Formula & Space group & Case & Theory & Remark & Result \\
\hline
CaHf3N4 & #194 & - & HSE12s & - & near-Fermi-level density of states (DOS, window half-width ≈ 0.4 eV) 0.201 states/eV per atom \\
Au2Cu3Zn3 & #47 & neutral Zn antisite on the Au site, 32-atom simulation cell & PBEsol & - & near-Fermi-level density of states (DOS, window half-width ≈ 0.4 eV) 0.274 states/eV per atom \\
BaSrCaTaO6 & #8 & - & TPSS & - & near-Fermi-level density of states (DOS, window half-width ≈ 0.4 eV) 0.881 states/eV per atom \\
Ni7AgB4 & Amm2 & far pair & LDA & - & near-Fermi-level density of states (DOS, window half-width ≈ 0.4 eV) 0.573 states/eV per atom \\
Sr2Pt4Zn3Ga & C222 & - & PBEsol & - & near-Fermi-level density of states (DOS, window half-width ≈ 0.4 eV) 0.334 states/eV per atom \\
IrCo7 & #225 & Co-site Ni (next to 12 Co), 1 of 28 replaced & PBEsol & - & near-Fermi-level density of states (DOS, window half-width ≈ 0.4 eV) 1.316 states/eV per atom; spin polarization P close to the Fermi level -37.94 %; total magnetic moment per cell 44.65 Bohr magnetons; highest spin magnetic moment among all atomic sites 1.881 Bohr magnetons \\
TiIrCo4 & F-43m & Nb substituting for Ti, 12.5% Nb & r2SCAN & doubtful & near-Fermi-level density of states (DOS, window half-width ≈ 0.4 eV) 0.974 states/eV per atom; spin polarization P close to the Fermi level -48.04 %; total magnetic moment per cell 56.56 Bohr magnetons; highest spin magnetic moment among all atomic sites 1.912 Bohr magnetons \\
bcc Ta & - & - & SOGGA & - & near-Fermi-level density of states (DOS, window half-width ≈ 0.4 eV) 1.264 states/eV per atom \\